Simulation summary

According to r2SCAN, the lanthanum iridium gold germanide La2Ir3AuGe4 in P-4m2 (remark: elastically unstable) has a C11 of 207 GPa, a C12 of 94.5 GPa, a C13 of 123 GPa, a C33 of 220 GPa, a C44 of 51.8 GPa and a C66 of -1.8 GPa. According to r2SCAN, ScZrAsP in P4/mmm has a C11 of 211 GPa, a C12 of 102 GPa, a C13 of 38.6 GPa, a C33 of 272 GPa, a C44 of 55.2 GPa and a C66 of 117 GPa. At the r2SCAN+rVV10 level, the titanium telluride Ti2Te3 in P2_1/m shows a C44 of 35.9 GPa, a C55 of 38.5 GPa, a C66 of 30.8 GPa, a C15 of -2.1 GPa, a C25 of 3.0 GPa and a C35 of 5.5 GPa. At the r2SCAN level, La8IrPd2 in C2/m shows a C46 of -2.3 GPa. According to r2SCAN, ordered NbCuGe0.5Si0.5 in P4mm has a C11 of 282 GPa, a C12 of 158 GPa, a C13 of 121 GPa, a C33 of 308 GPa, a C44 of 92.0 GPa and a C66 of 156 GPa. According to r2SCAN+U, the barium titanium oxide BaTi4O6 in Pmm2 has a C11 of 356 GPa, a C12 of 92.5 GPa, a C13 of 93.4 GPa, a C22 of 299 GPa, a C23 of 99.6 GPa and a C33 of 346 GPa. At the r2SCAN level, SrVHO2 in P4/mmm shows a C11 of 332 GPa, a C12 of 104 GPa, a C13 of 52.2 GPa, a C33 of 217 GPa, a C44 of 78.1 GPa and a C66 of 126 GPa. At the r2SCAN+rVV10 level, the barium calcium zinc telluride BaCaZnTe3 in Cmcm shows a C11 of 69.7 GPa, a C12 of 26.1 GPa, a C13 of 13.5 GPa, a C22 of 50.2 GPa, a C23 of 17.2 GPa and a C33 of 52.5 GPa. At the r2SCAN level, K4Ru(NO2)6 in R-3 shows a C15 of -1.6 GPa. According to r2SCAN, the lutetium zinc oxide Lu2ZnO4 in C2/m has a C11 of 257 GPa, a C12 of 120 GPa, a C13 of 88.2 GPa, a C22 of 209 GPa, a C23 of 87.8 GPa and a C33 of 241 GPa. At the r2SCAN level, intermetallic MoMnCo in Imma shows a C11 of 391 GPa, a C12 of 98.8 GPa, a C13 of 137 GPa, a C22 of 444 GPa, a C23 of 119 GPa and a C33 of 409 GPa. At the r2SCAN+U level, the magnesium vanadium oxide MgV2O4 in P1 shows a C24 of -18.3 GPa, a C25 of 0.0 GPa, a C26 of 5.9 GPa, a C34 of -2.0 GPa, a C35 of -1.3 GPa and a C36 of -3.4 GPa. At the r2SCAN level, PtGe2 (platinum digermanide) in Cmce shows a C44 of 46.7 GPa, a C55 of 20.2 GPa and a C66 of 4.4 GPa. According to r2SCAN, CsC2N7O6 in P-1 has a C11 of 11.7 GPa, a C12 of 6.3 GPa, a C13 of 6.4 GPa, a C22 of 17.6 GPa, a C23 of 3.0 GPa and a C33 of 22.0 GPa. At the r2SCAN level, intermetallic La2Ru2Sn in C2/c shows a C44 of 26.0 GPa, a C55 of 25.3 GPa, a C66 of 40.8 GPa, a C15 of -9.4 GPa, a C25 of 1.7 GPa and a C35 of -10.0 GPa. According to r2SCAN, intermetallic Ir2CrGa in I4/mmm has a C11 of 397 GPa, a C12 of 161 GPa, a C13 of 206 GPa, a C33 of 341 GPa, a C44 of 155 GPa and a C66 of 165 GPa.